Calculated properties

crystal; space group; case; functional; calculated energy band gap [eV]; measured
V2Cu3Sb4; P63/mmc; no spin; r2SCAN; 0.00; -
trigonal Ge4Sb2Te7; -; -; r²SCAN+rVV10; 0.35; -
TeS4O14; P21/c; -; an optimally tuned hybrid with spin-orbit coupling; 6.99; -
Sr3LaZnRuO8; Amm2; -; HSE06; 2.54; -
MgCN2; I-42d; -; r2SCAN; 4.62; -
SrAg2SiS4; I-42m; -; G0W0 with spin-orbit coupling; 1.91; band gap = 2.08 eV (tetragonal)
RbCeTe2; R-3m; -; r2SCAN; 1.02; -
Tl2CaSe2; R-3m; -; G0W0 with spin-orbit coupling; 1.65; -
La2C; R-3m; -; PBEsol; 0.00; -
BiCd2O2(AsO4); Cmc21; -; HSE06; 3.68; -
Ag2CdSiTe4; I-4; -; DD-r²SCANH with spin-orbit coupling; 1.37; -
Ti2Ga5; Cmcm; -; r2SCAN; 0.00; -
Y8ScAl7O24; P-1; -; r²SCAN0; 8.11; -
Ba2OI2; Ibam; -; HSE06; 4.22; -
K2NaBP2; C2/m; -; HSE06+D3; 2.59; -
CrGeO4; I41md; -; r2SCAN; 0.00; -